DFT results

crystal	space group	case	theory	remark	mean electron effective mass [m_e]
ScTaO4	Cmmm	at the lattice parameters of AlTaO4	WC	doubtful	0.74
Ta2S5	Pbam	-	PBEsol	-	0.40
Al4AsP3	P-43m	-	LDA	-	0.29
Sc2InAlO6	P-6m2	-	LDA	-	0.57
SnGeBi4Te8	-	sheet, +3.6% biaxial strain in its plane	PBEsol	-	0.10
Al2CS	P3m1	-	rSCAN	-	0.39
Zr3Sn3N8	Imm2	-	optB88-vdW	-	0.22
NaAgH2O2	Pma2	+2.4% biaxial strain in the (010) plane, other dimensions held	PBEsol	-	0.68
ordered InP0.8As0.2	Cm	-	r2SCAN	-	0.06
B2Nb2SO7	Cm	biaxial ε_∥ = -1%, (010) plane	PBEsol	-	2.11
ordered GaP0.2As0.8	R3m	biaxial ε_∥ = +1.5%, (0001) plane	r2SCAN	-	0.06
ordered Ga0.2Al0.8As	Cm	-	mBJ	doubtful	0.37
ordered GaP0.8Sb0.2	I-4	-	PBEsol	doubtful	0.29
Rb2AgInCl6 double perovskite	-	biaxial ε_∥ = -1.5%, (001) plane	r2SCAN	-	0.30
Ga3PAs2	Pmm2	biaxial ε_∥ = +2%, (100) plane	PBEsol	-	0.04
K2ClBr	P4/mmm	at 4.5 GPa	RPBE	-	0.43
In3GaSe3S	-	two-dimensional (2D) nanosheet, strained +1.5% along both in-plane axes	r2SCAN	-	0.20
ordered In0.75Al0.25N	Pm	-	LDA	-	0.07
Ca6SnO8	Fm-3m	-	PBEsol	-	0.41
SnC2O6	C222	-	PBE	-	0.64
ordered Ge0.2Si0.8C	I-4m2	-	PBEsol	doubtful	0.29
SrPbTi2O6	P4/mmm	biaxial ε_∥ = +2.4%, (001) plane	RPBE	-	0.69
HfGeO4	P21/c	-	LAK	-	0.43
Bi2S3	-	two-dimensional (2D) nanosheet, at the lattice parameters of Bi2Se3	r2SCAN	-	0.20
Ge2SnN4	R3m	-	mBJ	-	0.19
Ba2HfZrN4	P4mm	-	PBE	doubtful	0.27
goethite (HFeO2)	Pnma	biaxial ε_∥ = +3%, (010) plane	PBEsol+U	doubtful	2.94
ordered Mg0.75Cd0.25O	P2/m	-	PBE	-	0.27
Mg2GeO2S2	Cm	-	PBEsol	-	0.29
Ba3Ga3Si2TaO14	P321	-	PBE	-	0.56
Y2Sc2InN5	R3m	-	LAK	-	0.41
HfO2	Pbcn	-	PBEsol	-	0.97